DFT results

| compound | space group | theory | result |
|---|---|---|---|
| gadolinium diiodide | R3m | r2SCAN+rVV10 | closest Gd–I contact distance 3.12 Å |
| SmCoSi3 | I4mm | DFT-r2SCAN | closest Co–Si contact distance 2.23 Å; closest Sm–Si contact distance 2.98 Å |
| niobium pentaiodide | P2_1/c | r2SCAN+rVV10 | closest Nb–I contact distance 2.64 Å |
| YAB (YAl3(BO3)4) | R32 | DFT-r2SCAN | closest B–O contact distance 1.37 Å; closest Al–O contact distance 1.86 Å; closest Y–O contact distance 2.32 Å |
| La2Ni3RuGa4 | P-4m2 | DFT-r2SCAN | closest Ni–Ga contact distance 2.44 Å; closest Ru–Ga contact distance 2.46 Å; closest La–Ni contact distance 3.19 Å |
| Au2AlBi | R-3m | DFT-r2SCAN | closest Au–Al contact distance 2.61 Å; closest Au–Bi contact distance 3.08 Å |
| BaGeSe3 | Cmce | r2SCAN+rVV10 | closest Ge–Se contact distance 2.33 Å; closest Ba–Se contact distance 3.37 Å |
| RaLu2F8 | C2/m | DFT-r2SCAN | closest Lu–F contact distance 2.22 Å; closest Ra–F contact distance 2.80 Å |
| Ca2Rh3Sb | R-3m | DFT-r2SCAN | closest Rh–Sb contact distance 2.64 Å; closest Ca–Rh contact distance 3.05 Å |
| Y5Ni19 | R-3m | DFT-r2SCAN | nearest-neighbour Ni–Ni distance 2.40 Å; closest Y–Ni contact distance 2.79 Å |
| Sc4HfN4 | I4/m | DFT-r2SCAN | closest Sc–N contact distance 2.15 Å; closest Hf–N contact distance 2.22 Å |
| CaAs | P63/mmc | r2SCAN+rVV10 | nearest-neighbour As–As distance 2.86 Å; closest Ca–As contact distance 3.00 Å |
| Er2Fe12P7 | Pm | DFT-r2SCAN | closest Fe–P contact distance 2.19 Å; closest Er–P contact distance 2.78 Å |
| Sr4Ga3 | P-3 | DFT-r2SCAN | nearest-neighbour Ga–Ga distance 2.62 Å; closest Sr–Ga contact distance 3.30 Å |
| CaPdAg4 | F-43m | DFT-r2SCAN | nearest-neighbour Ag–Ag distance 2.72 Å; closest Ca–Ag contact distance 3.20 Å; closest Pd–Ag contact distance 3.20 Å |
| GaPO3S | P1 | DFT-r2SCAN | closest P–O contact distance 1.53 Å; closest Ga–O contact distance 1.84 Å; closest P–S contact distance 2.05 Å |
| Y2Ag2TeSe3 | Cm | r2SCAN+rVV10 | closest Ag–Se contact distance 2.73 Å; closest Ag–Te contact distance 2.79 Å; closest Y–Se contact distance 2.83 Å |
| SrCdMn2F8 | Cmmm | r2SCAN+U | closest Mn–F contact distance 2.08 Å; closest Cd–F contact distance 2.22 Å; closest Sr–F contact distance 2.37 Å |
| LuAu2 | I4/mmm | DFT-r2SCAN | nearest-neighbour Au–Au distance 2.93 Å; closest Lu–Au contact distance 2.97 Å |
| TlPdPaS3 | Cmcm | r2SCAN+rVV10 | closest Pd–S contact distance 2.41 Å; closest Pa–S contact distance 2.67 Å; closest Tl–S contact distance 3.28 Å |
| RbSr3Br7 | C2/m | r2SCAN+rVV10 | closest Sr–Br contact distance 2.97 Å; closest Rb–Br contact distance 3.35 Å |
| scandium oxyfluoride | Pmmn | r2SCAN+rVV10 | closest Sc–O contact distance 2.05 Å; closest Sc–F contact distance 2.10 Å |
| NaCrHfS4 | P2/m | DFT-r2SCAN | closest Cr–S contact distance 2.45 Å; closest Hf–S contact distance 2.53 Å; closest Na–S contact distance 2.87 Å |
| CsLaCdO3 | P2_1/m | DFT-r2SCAN | closest Cd–O contact distance 2.07 Å; closest La–O contact distance 2.37 Å; closest Cs–O contact distance 2.85 Å |
| RbNd2CuSeS3 | Cmcm | r2SCAN+rVV10 | closest Cu–S contact distance 2.33 Å; closest Cu–Se contact distance 2.48 Å; closest Nd–S contact distance 2.81 Å; closest Rb–Se contact distance 3.29 Å |
| Cu2TiF8 | C2/m | DFT-r2SCAN | closest Cu–F contact distance 1.85 Å; closest Ti–F contact distance 1.87 Å |
| C14H18BrNO3S | P-1 | r2SCAN+rVV10 | closest C–H contact distance 1.08 Å; nearest-neighbour C–C distance 1.39 Å; closest C–O contact distance 1.43 Å; closest O–S contact distance 1.43 Å; closest O–N contact distance 1.46 Å; closest C–Br contact distance 1.97 Å |
| Ti4Cu3Ga2 | C2/m | DFT-r2SCAN | nearest-neighbour Cu–Cu distance 2.46 Å; closest Cu–Ga contact distance 2.60 Å; closest Ti–Cu contact distance 2.60 Å |
| Sr2ZnSbAs | Cmc2_1 | r2SCAN+rVV10 | closest Zn–As contact distance 2.43 Å; closest Zn–Sb contact distance 2.63 Å; closest Sr–As contact distance 3.16 Å |
| Ra2Sc2O5 | Pbam | DFT-r2SCAN | closest Sc–O contact distance 1.97 Å; closest Ra–O contact distance 2.79 Å |
| Mg7InGa5 | Imm2 | DFT-r2SCAN | nearest-neighbour Ga–Ga distance 2.70 Å; closest Mg–Ga contact distance 2.77 Å; nearest-neighbour Mg–Mg distance 2.98 Å; closest Mg–In contact distance 3.16 Å |
| Tl2Ra2Cu2HgO8 | I4mm | r2SCAN+U | closest Cu–O contact distance 1.96 Å; closest Tl–O contact distance 1.98 Å; closest Hg–O contact distance 2.07 Å; closest Ra–O contact distance 2.67 Å |